Formula  Symmetry  System  Functional  Remark  Result  experiment
monoclinic Au-Cu-Sn compound AuCu₅Sn₆  C2/m, No. 12  +1.5% uniaxial strain along [100]  DFT (PBEsol)  -  d_max from Au to its first coordination shell 2.815 Å; average Poisson strain -0.542 %  -
monoclinic VPtS₂Se₂  C2/m, No. 12  +3% uniaxial strain along [001]  PBE+D3(BJ)  -  electronic density of states near the Fermi level (within about 0.2 eV) 0.392 states/eV per atom; electron spin polarization in an energy window around E_F 59.43 %; largest local spin magnetic moment μ_spin 1.134 μB; energy relative to the unstrained structure 4.898 meV atom⁻¹; uniaxial stress (tension positive) 2.815 GPa  -
h-boron nitride  P6₃/mmc, No. 194  +5.4% shear strain between [1-100] and [11-20]  GFN1-xTB (tight binding)  -  energy relative to the unstrained structure 25.25 meV atom⁻¹; shear stress τ 16.28 GPa  -
rhombohedral MoTiN₂ (molybdenum titanium nitride)  R3m, No. 160  -  DFT (PBEsol)  -  average volume per atom 12 Å^3/atom  -
cubic BaTaO₃ (barium tantalum oxide)  Pm-3m, No. 221  on the lattice of BaCeO3  DFT (PBEsol)  -  electronic density of states near the Fermi level (within about 0.2 eV) 0.334 states/eV per atom  -
Al6N3PAs2  Cm  -  PET-OMAD-S (machine-learned potential)  -  average volume per atom 15 Å^3/atom  -
wurtzite aluminium nitride  P6₃mc, No. 186  -  hybrid DFT (HSE06)  -  theoretical E_g (direct) 5.751 eV  band gap 6.2 eV (2H, 300 K)
orthorhombic Pd₃Nb₂Se₈ (palladium niobium selenide)  Pbam, No. 55  at 3 GPa  HSE06@PBE  -  theoretical band-gap energy 0.8 eV  -
monoclinic TaNbCN  C2, No. 5  -  SevenNet-l3i5 (machine-learned potential)  -  average volume per atom 11 Å^3/atom  -
monoclinic ZrWSn₂Se₄S₄  C2/m, No. 12  -0.75% biaxial strain in the (100) plane  revPBE  -  average volume per atom 27 Å^3/atom  -
monoclinic Ga₄TeSe₂S  Cm, No. 8  -  PET-OMat-S (machine-learned potential)  without LO-TO splitting  highest phonon wavenumber at q = 0 (without LO–TO splitting) 326 cm-1  -
orthorhombic Cd₂PbZnO₄ (cadmium lead zinc oxide)  Amm2, No. 38  at 6 GPa  DFT-LDA  -  electronic density of states near the Fermi level (within about 0.2 eV) 0.100 states/eV per atom  -
trigonal TiMoS₂Se₂  P3m1, No. 156  -1.5% uniaxial strain along [1-100]  PBE+D3(BJ)  -  energy relative to the unstrained structure 2.042 meV atom⁻¹; uniaxial stress (tension positive) -2.209 GPa  -
orthorhombic BaCaHf₂O₆ (barium calcium hafnium oxide)  Amm2, No. 38  -  DFT (PBEsol)  -  average volume per atom 14 Å^3/atom  -
monoclinic NbWAs₂P₂  Cm, No. 8  -  TPSS  -  electronic density of states near the Fermi level (within about 0.2 eV) 0.464 states/eV per atom  -
tetragonal Ga₄AlSb₅ (gallium aluminum antimonide)  I-4, No. 82  -  MACE-MPA-0 (machine-learned potential)  without LO-TO splitting  highest phonon wavenumber at q = 0 (without LO–TO splitting) 281 cm-1  -
rhombohedral Co-Ni-Cu compound Co₃NiCu  R3m, No. 160  +1.6% uniaxial strain along [0001]  DFT (PBEsol)  -  lattice parameter along the a axis 2.446 Å; c lattice constant 30.88 Å; ρ_calc 9.311 g cm⁻³; mean distance to the closest neighbouring atom 2.437 Å; shortest Cu–X distance (X in the first shell) 2.446 Å; d_max from Cu to its first coordination shell 2.560 Å  -
alpha-trigermanium tetranitride  -  -  PET-MAD-S 1.6 (machine-learned potential)  -  enthalpy of formation -0.2 eV/atom  Ge3N4 (phase not stated): formation enthalpy -15.7 kcal/mol (298 K)
monoclinic Ti₂Nb₃CrN₆ (titanium niobium chromium nitride)  Cm, No. 8  -  DFT (PBE)  -  electronic density of states near the Fermi level (within about 0.4 eV) 0.497 states/eV per atom; electron spin polarization in an energy window around E_F 6.49 %; largest local spin magnetic moment μ_spin 1.990 μB  -
tetragonal HfGeO₄ (hafnium germanate)  P-4m2, No. 115  -  MACE-MPA-0+D3(BJ) (machine-learned potential)  -  frequency of the lowest Γ-point optical mode (negative values denote imaginary frequencies) -56.64 cm-1  -
orthorhombic GaAlB₂As₄  Pmm2, No. 25  -  PET-MAD-S 1.6 (machine-learned potential)  doubtful: it includes the strain energy of another functional's geometry  enthalpy of formation 0.4 eV/atom  -
ReTe2  P-3m1  -  DFT (PBEsol)  -  magnetic moment 0.4 μ_B/atom  -
orthorhombic GaAl₂N₃ (gallium aluminum nitride)  Cmc2₁, No. 36  -0.8% biaxial strain in the (001) plane  DFT (PBEsol)  -  average volume per atom 11 Å^3/atom  -
tetragonal ZrSiO₄ (zirconium(IV) silicate)  I-4m2, No. 119  -  GW (G0W0 from PBE)  -  theoretical E_g (direct) 5.359 eV  -